First-principles data

* the reaction CH2CC* + O* → CHCC* + OH* on Ir(211): harmonic transition-state theory on r2SCAN+rVV10//rev-vdW-DF2 (remark: the same calculation in rev-vdW-DF2 missed its lab check on barriers) log10 of the forward rate constant in s⁻¹ at 200 °C, per site at unit coverages -8.7, log10 of the forward rate constant in s⁻¹ at 300 °C, per site at unit coverages -4.9, log10 of the forward rate constant in s⁻¹ at 400 °C, per site at unit coverages -2.1, log10 of the reverse rate constant in s⁻¹ at 300 °C, per site at unit coverages -0.8
* F-terminated α-quartz SiO2(0001) (9.7 F/nm²), etch step (*O)SiF3 + HF(g) + HF(g) → *OH + HF(g) + SiF4(g) (HF breaking the last Si-O back bond, with a second HF as the proton's relay; once the site has reacted with 1 HF), 1.44 nm² supercell: HSE06-D3(BJ)//r2SCAN+rVV10 with a CCSD(T) cluster correction (remark: r2SCAN+rVV10 missed its lab check on barriers; a higher saddle may lie on the way; a lower adsorbed state, with the proton already passed, may exist; the saddle covers only a later part of the step) activation energy from the adsorbed state 1.58 eV
* bare NiSi(010), in the setting Pnma, whose b is the shortest axis, surface Ni atom (bonded to H and 4 Si, and to Si of the adsorbate; 0.1 Å above the adsorbate-free surface's top heavy atom) beside reacted SiH2 (split into SiH (on Ni and Si) and H (on Ni)), coverage 0.89 per nm²: r2SCAN on r2SCAN+rVV10 geometries (remark: the thin slab distorts; the surface is metastable, as it has a lower form; other products may be lower) net Bader charge of the nickel atom in the ground state -0.46 e, Bader charge on Ni in the core-hole state, including the charge of the hole -0.08 e
* dissociative electron capture by gaseous AsF3 to give AsF2 + F⁻: r2SCAN-D4//ωB97X-D3(BJ) (remark: not checked against measurements) Eth (thermochemical, 0 K) 1.67 eV